HSE06 run on nitrided SiO2 on the (11-20) face of 4H-SiC, Si atom (bonded to 4 C at 1.88 to 1.94 Å; 3.4 Å from the defect's centre; 3.7 Å into the 4H-SiC from the interface) at interstitial H (charge +1; 3.3 Å into the 4H-SiC from the interface) in a stack (remark: one small model of the interface) finished: intrinsic-atomic-orbital (IAO) charge of Si (ground state) = 1.04 e